DFT results

gaseous RuF2 / PBE0-D3(BJ) (remark: spin-orbit coupling is treated only roughly) / energy of the broken-symmetry triplet relative to the quintet: 63.1 kJ/mol
gaseous ReI3 / PBE0-D3(BJ) / energy of the broken-symmetry triplet relative to the quintet: 56.8 kJ/mol / energy of the broken-symmetry singlet relative to the quintet: 83.9 kJ/mol
gaseous NbCl / PBE0-D3(BJ) / energy of the broken-symmetry triplet relative to the quintet: 66.3 kJ/mol
gaseous NbF / ωB97M-V//PBE0-D3(BJ) / energy of the broken-symmetry triplet relative to the quintet: 46.1 kJ/mol